Calculated properties

EAM (force field) predicts that B2 MgAg in Pm-3m (-1.5% biaxial strain in the (111) plane) has a lowest q = 0 optical phonon frequency ν_opt (minus sign if imaginary) of 229.2 cm-1.
PET-OMat-S (machine-learned potential) predicts that Cs4PdNiSb4 in C2/m has a lowest q = 0 optical phonon frequency ν_opt (minus sign if imaginary) of 24.33 cm-1.
DFT (PBEsol) predicts that LiCl in P63mc (-2.4% biaxial strain in the (0001) plane) has a lowest q = 0 optical phonon frequency ν_opt (minus sign if imaginary) of 65.39 cm-1 and a ⟨ε_∞⟩ of 2.566. When unstrained LiCl (Fm-3m) is measured, the electronic permittivity is 2.78.
PET-OMat-S+D3(BJ) (machine-learned potential) gives tetragonal Bi2O2Se in I4/mmm, no. 139 (-2.4% uniaxial strain along [001]) a lowest q = 0 optical phonon frequency ν_opt (minus sign if imaginary) of 65.87 cm-1.